DFT results

compound, space group, system, method, ionization potential (IP) [eV]
YSc2N3, P21/m, "(100) surface, 5.6 Å film", LDA, 3.31
K2Li2SnTe4, -, "(110)-oriented slab, about 9 Å thick (on the ordered crystal's own axes)", TM, 5.60
Rb2KRhCl6, P-3m1, "(10-10) surface, 12.1 Å film", r²SCAN+rVV10+SOC, 5.45
YSbS3(010) surface, #11, 12.2 Å film, PBEsol, 5.00